DFT results

We ran DFT-r2SCAN on the (0 1 0) surface of Ca₂OBr₂ [Ibam] and found that its surface energy γ is 0.34 J/m^2.
When the (0001) surface of BaSb₂O₆ [P-31m] (another cut) is calculated with DFT-r2SCAN (remark: may be polar), the surface energy γ is 2.11 J/m^2.
We ran r2SCAN+rVV10 on the (1 0 0) surface of ZnBeTe₂ [Pna2₁] and found that its surface energy γ is 0.46 J/m^2.
When the (3 3 2) surface of willemite-II Si₃N₄ is calculated with DFT-r2SCAN, the surface energy γ is 2.99 J/m^2. In experiments on Si3N4 (phase not stated), the mean surface energy is 1.8 J/m² (clean powder).